DFT results

Co7Pd2 in P-31m was studied in EAM (force field), where its shear modulus (Hill average) equals 56.89 GPa, its Young's modulus (Hill average) equals 153.9 GPa, its elastic constant C11 equals 272.8 GPa, its elastic constant C12 equals 136.3 GPa, its elastic constant C13 equals 115.1 GPa and its elastic constant C33 equals 291.7 GPa. Within MACE-MPA-0 (machine-learned potential), intermetallic Co₃Ni₃Sn₂ in Pm, no. 6 is found to have a shear modulus (Hill average) of 56.56 GPa, a Young's modulus (Hill average) of 152.1 GPa, a Poisson's ratio (Hill average) of 0.345, a longitudinal speed of sound in a polycrystal of 5.037 km/s, a transverse speed of sound in a polycrystal of 2.450 km/s and an elastic Debye temperature of 348.5 K. Within MACE-MPA-0 (machine-learned potential), the barium vanadium cobalt phosphide BaVCoP₂ in I4̄m2, no. 119 is found to have a shear modulus (Hill average) of 41.24 GPa, a Young's modulus (Hill average) of 105.0 GPa, an elastic constant C11 of 127.7 GPa, an elastic constant C12 of 48.63 GPa, an elastic constant C13 of 57.43 GPa and an elastic constant C33 of 111.0 GPa. Within PET-OMat-S (machine-learned potential), KMg4As3 in P4/mmm is found to have a shear modulus (Hill average) of 9.63 GPa, a Young's modulus (Hill average) of 25.71 GPa, an elastic constant C11 of 77.59 GPa, an elastic constant C12 of 13.57 GPa, an elastic constant C13 of 6.85 GPa and an elastic constant C33 of 38.21 GPa. intermetallic FeNi₅ in P6̄2m, no. 189 was studied in PET-OMat-S (machine-learned potential), where its shear modulus (Hill average) equals 85.33 GPa, its Young's modulus (Hill average) equals 221.0 GPa, its elastic constant C11 equals 307.9 GPa, its elastic constant C12 equals 131.8 GPa, its elastic constant C13 equals 98.72 GPa and its elastic constant C33 equals 342.2 GPa. intermetallic WMoIr₂Ru₄ in Amm2, no. 38 was studied in PET-OMat-S (machine-learned potential), where its shear modulus (Hill average) equals 164.3 GPa, its Young's modulus (Hill average) equals 415.6 GPa, its Poisson's ratio (Hill average) equals 0.265, its longitudinal speed of sound in a polycrystal equals 5.771 km/s, its transverse speed of sound in a polycrystal equals 3.265 km/s and its elastic Debye temperature equals 444.5 K. Co2BO3F in R-3c was studied in r2SCAN (remark: not the ground state), where its shear modulus (Hill average) equals 13.99 GPa, its Young's modulus (Hill average) equals 39.82 GPa, its elastic constant C11 equals 170.0 GPa, its elastic constant C12 equals 101.8 GPa, its elastic constant C13 equals 66.45 GPa and its elastic constant C33 equals 76.38 GPa. the cadmium lead telluride CdPbTe₂ in P4/mmm, no. 123 was studied in PET-OMAD-S (machine-learned potential), where its shear modulus (Hill average) equals 20.86 GPa, its Young's modulus (Hill average) equals 54.22 GPa, its elastic constant C11 equals 73.37 GPa, its elastic constant C12 equals 47.72 GPa, its elastic constant C13 equals 14.92 GPa and its elastic constant C33 equals 103.7 GPa. WPt5 in P-62m was studied in EAM (force field), where its shear modulus (Hill average) equals 42.51 GPa, its Young's modulus (Hill average) equals 120.1 GPa, its elastic constant C11 equals 313.7 GPa, its elastic constant C12 equals 216.7 GPa, its elastic constant C13 equals 167.6 GPa and its elastic constant C33 equals 329.1 GPa. Ca₂LaPO₆ in P2₁/c, no. 14 was studied in MACE-MPA-0 (machine-learned potential), where its shear modulus (Hill average) equals 52.33 GPa, its Young's modulus (Hill average) equals 138.6 GPa, its Poisson's ratio (Hill average) equals 0.324, its longitudinal speed of sound in a polycrystal equals 6.633 km/s, its transverse speed of sound in a polycrystal equals 3.384 km/s and its elastic Debye temperature equals 485.4 K. the palladium nickel silicide Pd₂NiSi₄ in R3̄m, no. 166 was studied in SevenNet-l3i5 (machine-learned potential), where its shear modulus (Hill average) equals 20.48 GPa, its Young's modulus (Hill average) equals 58.19 GPa, its elastic constant C11 equals 127.3 GPa, its elastic constant C12 equals 106.2 GPa, its elastic constant C13 equals 118.4 GPa and its elastic constant C33 equals 217.2 GPa. Within MACE-MPA-0 (machine-learned potential), CoNi2InSb in P-6m2 is found to have a shear modulus (Hill average) of 54.37 GPa, a Young's modulus (Hill average) of 142.9 GPa, an elastic constant C11 of 212.3 GPa, an elastic constant C12 of 135.5 GPa, an elastic constant C13 of 60.61 GPa and an elastic constant C33 of 224.8 GPa. the scandium titanium nitride ScTi₃N₄ in P6₃/mmc, no. 194 was studied in GFN1-xTB (tight binding), where its shear modulus (Hill average) equals 75.30 GPa, its Young's modulus (Hill average) equals 195.9 GPa, its elastic constant C11 equals 293.7 GPa, its elastic constant C12 equals 133.9 GPa, its elastic constant C13 equals 103.5 GPa and its elastic constant C33 equals 225.7 GPa. the manganese germanide MnGe₂ in I4/mmm, no. 139 was studied in HSE06 (remark: doubtful), where its shear modulus (Hill average) equals 26.07 GPa, its Young's modulus (Hill average) equals 68.56 GPa, its elastic constant C11 equals 83.55 GPa, its elastic constant C12 equals 37.26 GPa, its elastic constant C13 equals 48.98 GPa and its elastic constant C33 equals 141.2 GPa. Within SevenNet-l3i5 (machine-learned potential), intermetallic Hf₃Zn₅ in Pmmm, no. 47 is found to have a shear modulus (Hill average) of 26.03 GPa, a Young's modulus (Hill average) of 72.04 GPa, a Poisson's ratio (Hill average) of 0.384, a longitudinal speed of sound in a polycrystal of 3.675 km/s, a transverse speed of sound in a polycrystal of 1.597 km/s and an elastic Debye temperature of 206.7 K. the uranium molybdenum carbide UMo₄C₄ in I4/m, no. 87 was studied in SevenNet-l3i5 (machine-learned potential), where its shear modulus (Hill average) equals 66.82 GPa, its Young's modulus (Hill average) equals 181.4 GPa, its elastic constant C11 equals 388.6 GPa, its elastic constant C12 equals 183.8 GPa, its elastic constant C13 equals 156.1 GPa and its elastic constant C33 equals 227.8 GPa. intermetallic TiRh₄In₃ in I4/mmm, no. 139 was studied in MACE-MPA-0 (machine-learned potential) (remark: doubtful: it relaxed to a cell whose proportions differ from the given one's by over 8%), where its shear modulus (Hill average) equals 27.07 GPa, its Young's modulus (Hill average) equals 75.87 GPa, its elastic constant C11 equals 223.5 GPa, its elastic constant C12 equals 74.22 GPa, its elastic constant C13 equals 139.4 GPa and its elastic constant C33 equals 132.4 GPa. Ni5Ag3 in Pmm2 was studied in MACE-MPA-0 (machine-learned potential), where its shear modulus (Hill average) equals 42.10 GPa, its Young's modulus (Hill average) equals 113.7 GPa, its Poisson's ratio (Hill average) equals 0.350, its longitudinal speed of sound in a polycrystal equals 4.394 km/s, its transverse speed of sound in a polycrystal equals 2.112 km/s and its elastic Debye temperature equals 296.4 K. Co3AgAu2Sb6 in R-3 was studied in PET-OMat-S (machine-learned potential), where its shear modulus (Hill average) equals 32.65 GPa, its Young's modulus (Hill average) equals 87.54 GPa, its elastic constant C11 equals 139.8 GPa, its elastic constant C12 equals 71.93 GPa, its elastic constant C13 equals 62.47 GPa and its elastic constant C33 equals 150.9 GPa. Mg₂Hg₂S₃Se in R3m, no. 160 was studied in PET-OMAD-S (machine-learned potential), where its shear modulus (Hill average) equals 13.91 GPa, its Young's modulus (Hill average) equals 38.42 GPa, its elastic constant C11 equals 78.88 GPa, its elastic constant C12 equals 45.68 GPa, its elastic constant C13 equals 38.85 GPa and its elastic constant C33 equals 80.42 GPa. Within r2SCAN, InGaN2 in P3m1 is found to have a shear modulus (Hill average) of 73.34 GPa, a Young's modulus (Hill average) of 190.9 GPa, an elastic constant C11 of 259.4 GPa, an elastic constant C12 of 110.0 GPa and an elastic constant C13 of 96.34 GPa. Cd₂HgZnSeTe₃ in Pmm2, no. 25 was studied in PBEsol, where its shear modulus (Hill average) equals 16.18 GPa, its Young's modulus (Hill average) equals 43.45 GPa, its Poisson's ratio (Hill average) equals 0.343, its longitudinal speed of sound in a polycrystal equals 3.266 km/s and its transverse speed of sound in a polycrystal equals 1.598 km/s. Within MACE-MPA-0 (machine-learned potential), RbMoO3Cl in P21/m is found to have a shear modulus (Hill average) of 7.41 GPa, a Young's modulus (Hill average) of 20.01 GPa, a Poisson's ratio (Hill average) of 0.350, a longitudinal speed of sound in a polycrystal of 3.256 km/s, a transverse speed of sound in a polycrystal of 1.562 km/s and an elastic Debye temperature of 180.9 K. the calcium indium selenide CaIn₂Se₄ in P4̄2m, no. 111 was studied in PET-OMat-S (machine-learned potential), where its shear modulus (Hill average) equals 5.32 GPa, its Young's modulus (Hill average) equals 14.89 GPa, its elastic constant C11 equals 34.14 GPa, its elastic constant C12 equals 29.52 GPa, its elastic constant C13 equals 16.61 GPa and its elastic constant C33 equals 32.37 GPa.